Computed values

scheelite LuNbO4 | r2SCAN | E_f -3.4 eV per atom